First-principles data

Formula, System, Functional, Remark, Result
an intermediate of the gas-phase ligand exchange Rh(CH2CHCH2)(CO)2 + AlCl3 → RhCl(CO)2 + Al(CH2CHCH2)Cl2, "singlet, with both the old and the new bonds", ωB97X-D3(BJ), -, "S − ΣS(free reactants) at 298 K, 1 bar -171.3 J/(mol K); sum of Hirshfeld charges on the atoms of the first reactant 0.26 e"
GeCl₂ + OH⁺ product channel in the gas-phase dissociation of GeCl₂(OH)⁺, -, ωB97M-V//ωB97X-D3(BJ), not checked against measurements, ΔE_diss(0 K) 6.87 eV
BCl₃ on an otherwise clean Ir(111) surface, "adsorbed as the whole molecule, 0.98 per square nanometre", r2SCAN+rVV10, "at best metastable, as a reacted form is lower in r2SCAN+rVV10", "substrate deformation energy E_def,sub 0.19 eV; ΔE_def of the adsorbate 2.44 eV; interaction energy of adsorbate and substrate frozen in their adsorbed geometries -4.00 eV; non-local dispersion part of the adsorption energy -0.56 eV; change in zero-point energy upon adsorption -0.01 eV; highest harmonic wavenumber of the adsorbate 784 cm^-1"
"yttrium-doped HfO₂ in the polar Pca2_1 phase, Y on 18.8% of cation sites with compensating V_O on 4.69% of O sites", "unstressed, one Hf₂₆Y₆O₆₁ special quasi-random structure, single-domain, long axis labelled 1, positive 3 along the polarization relative to the fluorite parent phase", r²SCAN, not checked against measurements; the polar phase is strongly distorted, elastic tensor component C11 342 GPa; elastic tensor component C22 400 GPa; elastic tensor component C33 399 GPa; elastic tensor component C23 132 GPa; elastic tensor component C13 110 GPa; elastic tensor component C12 123 GPa
"wurtzite ZnO (101̄0) slab model (space group P63mc, 4 cation layers, no substrate)", no adsorbates, HSE06 on r2SCAN+rVV10 geometries, not checked against measurements; the k-mesh can miss a band edge, average ionization potential of the two surfaces 6.71 eV; mean electron affinity of the two faces 4.21 eV; calculated electronic band gap (counting any surface states) 2.5 eV
aqueous-phase reaction between HF and Si(OH)(GeH₃)(SiH₃)₂ forming SiF(OH)(SiH₃)₂ and GeH₄, "solutes in molecular (undissociated) form, 1 M in pure water, implicit solvation only", ωB97M-V/C-PCM//B3LYP-D4, checked against only a few measurements, ΔG at 25 °C -118.3 kJ mol⁻¹
"freestanding (010)-oriented Hf₀.₅Zr₀.₅O₂ thin film 6 cation layers thick, cut from the ferroelectric orthorhombic Pca2_1 phase", "polarization along the c axis, alternating Hf/Zr layers, coverage of 1 H₂O per 27 Å² on each surface", r2SCAN+rVV10, not checked against measurements, average cation Bader charge in cation layer 1 from the surface (averaged over both surfaces) 2.63 e; average cation Bader charge in cation layer 2 from the surface (averaged over both surfaces) 2.66 e; average cation Bader charge in cation layer 3 from the surface (averaged over both surfaces) 2.67 e
the gas-phase ion-pair formation e⁻ + BF(NH2)2 → B(NH2)2⁺ + F⁻ + e⁻, -, r2SCAN-D4//ωB97X-D3(BJ), not checked against measurements, thermodynamic threshold (T = 0 K) 9.69 eV
six-coordinated surface site of ScF₃(100), "reaction ScI2* + F* → Sc vacancy + ScFI2(g) at a top Sc atom (originally bonded to 6 F), A = 1.62 nm² per surface cell", RPBE//r2SCAN+rVV10, not checked against measurements; includes a rearrangement of the surface; the vacancy's form may be peculiar to r2SCAN+rVV10, E_des(etch product) 3.45 eV
"hydroxylated rutile SnO2(110), with 4.7 terminal OH and 4.7 bridging OH per nm², after replacing 4.7 OH per nm² by Cl", 1.29 nm² cell, r2SCAN+rVV10, sensitive to the slab's thickness, mean Bader charge per added chlorine atom bonded to 1 Sn -0.59 e; average Cl–Sn bond length of added Cl bonded to 1 Sn 2.384 Å
"In-Ga-Zn oxide (amorphous, 2:2:1 metal atomic ratio)", "O atom (bonded to 1 In, 2 Ga and 1 Zn at 1.87 to 2.22 Å), defect-free quenched configuration #5", r²SCAN, such values missed their lab check; a learned potential made the glass, C_Q (e²qQ/h) of ¹⁷O -2.07 MHz; quadrupolar asymmetry parameter ηQ 0.40
baddeleyite (ZrO₂), "zirconium vacancy (V_Zr), charge -4, atom: Zr with 7 O at 1.95 to 2.41 Å, 3.2 Å from the defect", r2SCAN ΔSCF, "such values missed their lab check, which had only other elements", Zr 3d core-level binding energy shift from the defect-free crystal -1.02 eV; Zr 3d initial-state CLS vs. defect-free bulk -1.02 eV; ΔEB(Zr 3d) due to final-state effects (vs. the pristine host) 0.00 eV
amorphous In-Ga mixed oxide with a molar In-to-Ga ratio of 1:5, "H atom (of a hydroxyl; nearest O at 0.982 and 1.78 Å; its O has Ga at 1.86 Å (which has 4 O), Ga at 1.96 Å (5 O)) at interstitial H (charge +1; as a hydroxyl; nearest metals Ga at 2.3 Å, Ga at 2.4 Å, Ga at 2.5 Å, Ga at 2.8 Å and Ga at 3.4 Å)", LAK on r2SCAN geometries, "such values missed their lab check, which had only other elements; a learned potential made the glass; includes a lasting rearrangement of the glass", quadrupolar coupling C_Q(²H) 0.236 MHz; quadrupolar asymmetry parameter ηQ 0.17
AuCd-type MoIr, -, r²SCAN, not checked against measurements; the phonons aren't converged, total EPC strength λ 0.539; a-axis transport EPC constant 0.560; b-axis transport EPC constant 0.588; transport electron-phonon coupling strength λtr for current along c 0.444; ω_log 19.8 meV
"butanal adsorbed on Si(100)-(2×1), with one Cl on each dimer atom", "adsorbed as the whole molecule, 0.85 per square nanometre", ωB97M-V//r2SCAN+rVV10, "not checked against measurements; at best metastable, as a reacted form is lower in r2SCAN+rVV10", "electronic adsorption energy ΔE_ads, exothermic negative -0.34 eV"
gaseous SiCl4⁺, "doublet, cation of: silicon tetrachloride", ωB97X-D3(BJ), -, Si Hirshfeld charge 0.43 e; minimum Hirshfeld atomic charge q(Cl) 0.06 e; maximum Hirshfeld partial charge among the Cl atoms 0.22 e; Hirshfeld spin population on the Si atom 0.01; minimum Hirshfeld atomic spin population ρs(Cl) 0.00; highest Cl Hirshfeld spin population 0.50